An O_C-Va_C pair in 4H-SiC (at the h site of C and the k site of C, spin moment 0 μB in charge state +2 and 1 μB in charge state +1) was studied in r2SCAN, where its mass-weighted displacement ΔQ between the charge states (+2/+1) equals 1.56 amu^½ Å and its largest displacement of an atom between the charge states (+2/+1) equals 0.20 Å. Tc_Al in AlN (total magnetic moment 0 μB for q = 0 and 1 μB for q = -1, metastable configuration at q = -1) was studied in DD-r2SCAN (remark: a lower electronic state was found), where its mass-weighted displacement ΔQ between the charge states (0/-1) equals 1.02 amu^½ Å and its largest displacement of an atom between the charge states (0/-1) equals 0.14 Å. Within r2SCAN, Sn on Si's site next to Te on Si's site in diamond cubic Si [Fd-3m] (net spin 1 μB at charge +1 and 0 μB at charge 0) (remark: depends on the cell's size) is found to have a mass-weighted displacement ΔQ between the charge states (+1/0) of 0.33 amu^½ Å and a largest displacement of an atom between the charge states (+1/0) of 0.02 Å. Within HISS, a S_O-Sn_Si pair in alpha-quartz SiO2 (total magnetic moment 0 μB for q = 0 and 1 μB for q = -1) is found to have a mass-weighted displacement ΔQ between the charge states (0/-1) of 6.53 amu^½ Å and a largest displacement of an atom between the charge states (0/-1) of 0.79 Å. Al_i in alpha-Al2O3 [#167] (total magnetic moment 0 μB for q = +1 and 1 μB for q = 0, metastable configuration at q = +1) was studied in HISS, where its mass-weighted displacement ΔQ between the charge states (+1/0) equals 3.00 amu^½ Å and its largest displacement of an atom between the charge states (+1/0) equals 0.47 Å. Within HSE06, W on Hf's site in HfO2 [Pca21] (net spin 2 μB at charge -2 and 1 μB at charge -3) (remark: one charge is never the lowest (negative U)) is found to have a mass-weighted displacement ΔQ between the charge states (-2/-3) of 7.38 amu^½ Å and a largest displacement of an atom between the charge states (-2/-3) of 0.38 Å.